Ti<sub>2</sub>Ta<sub>2</sub>Co<sub>5</sub>Ni [P4mm], uniaxial strain ∥ [001]: +2% | DFT-PBEsol | theoretical E<sub>gap</sub>: 0.00 eV
Ba<sub>2</sub>LaNbO<sub>6</sub> [Amm2], at 7.5 GPa | DFT-r2SCAN | lattice parameter along the a axis: 8.176 Å | lattice parameter b: 6.297 Å | cell length c: 6.326 Å | mass per unit volume: 6.143 g/cm³ | mean nearest-neighbor separation: 2.119 Å | average La-site bond length (6 nearest neighbors): 2.296 Å
Zr<sub>2</sub>Ti<sub>2</sub>CoPt [C2/m] | DFT-PBEsol | d<sub>min</sub>(Co–first shell): 2.540 Å | distance from cobalt to the furthest atom in its first coordination sphere: 2.637 Å
CaHgC<sub>2</sub>O<sub>6</sub> [R-3] | B3LYP | theoretical smallest valence-to-conduction band gap at the same k-point: 4.919 eV
theta-TaN [P-6m2], uniaxial strain ∥ [0001]: +3.6% | DFT-PBE | mean transverse normal strain: -0.558 %
Al<sub>3</sub>PAs<sub>2</sub> [P3m1], under biaxial strain of -1.2% in the (0001) plane | DFT-r2SCAN | E(ε) − E(0): 3.775 meV per atom | half-trace of the in-plane stress tensor (compression negative): -2.273 GPa
RhAl [P-6m2] | DFT-r2SCAN (remark: without LO-TO splitting) | ω<sub>max</sub>(Γ): 362 cm⁻¹
cubic KNbO<sub>3</sub> | HSE03 | theoretical E<sub>gap</sub>: 2.51 eV
V<sub>3</sub>PbC [Pm-3m] | DFT-PBE | volume per atom: 13.8 Å3/atom
CaTaTe<sub>3</sub> [P6<sub>3</sub>/mmc], lattice fixed to that of SrTaTe<sub>3</sub> | DFT-PBEsol | density of states within about 0.2 eV of the Fermi energy: 0.495 states/eV per atom
ZrMoN<sub>2</sub> [P-6m2] | DFT (LDA) | density of states within about 0.2 eV of the Fermi energy: 0.526 states/eV per atom | Fermi-surface average of v<sub>F</sub>: 2.700 10⁵ m/s
CuIn [R-3m] | DFT-PBEsol | volume per atom: 17.3 Å3/atom